r2SCAN+rVV10 predicts that lithiowodginite (LiTa3O8) has a formation energy from the elements of -3.08 eV per atom.
r²SCAN predicts that CaLa2Ru6P6 [Immm, No. 71] has a formation energy from the elements of -1.11 eV per atom.